Calculated properties

- neutral Ta atom interacting with a neutral Os atom in vacuum, lowest electronic state found, relative to the separated-atom limit: scalar-relativistic r²SCAN (remark: not checked against measurements) V(r = 0.45 Å) 7329.2 eV, V(r = 0.5 Å) 5150.2 eV, V(r = 0.6 Å) 2598.9 eV, V(r = 0.7 Å) 1401.9 eV, V(r = 0.8 Å) 790.3 eV, V(r = 0.9 Å) 456.5 eV
- wurtzite AlN [P63mc], interstitial H: G0W0 from r²SCAN + r²SCAN relaxation energies (remark: the host's gap may be too narrow; not converged with the cell's size; not checked against measurements) trap level Et − Ev (-/+) 3.52 eV
- ZrIr [Cmcm], r2SCAN structure, axes a < c < b: HSE06 product of bulk resistivity and electron mean free path for current along a, with constant mean free path 9.91 ×10⁻¹⁶ Ω m², resistivity–mean free path product for transport along b, constant-λ approximation 59.6 ×10⁻¹⁶ Ω m², c-axis ρ₀λ figure of merit in the constant-mean-free-path approximation 22.3 ×10⁻¹⁶ Ω m², resistivity scaling figure of merit ρλ (constant-λ approximation, from orientation-averaged σ) 18.5 ×10⁻¹⁶ Ω m²
- a-SiO₂ with an OH site density of 4.1 sites/nm², reaction O-H* + RuO4 → O-RuO3(OH)* at a full inhibitor layer of trimethoxy(propyl)silane (bound by Si(nPr)(OMe)3 + H* → SiC5H13O2* + CH4O; 2.8 per nm²), 1.45 nm² slab cell, gas phase at 10 Pa: transition-state theory on optB88-vdW//r²SCAN+rVV10 (remark: not checked against measurements; an unconfirmed saddle; one patch of a glass that a learned potential made; the product can fall back, so it assumes a further step that takes 1 s; the slab has a lower form; with estimated vibrations) log10(net TOF / s⁻¹) at 150 °C, without competing reactions -28.3, log10(net TOF / s⁻¹) at 250 °C, without competing reactions -25.2, log10(net TOF / s⁻¹) at 350 °C, without competing reactions -23.1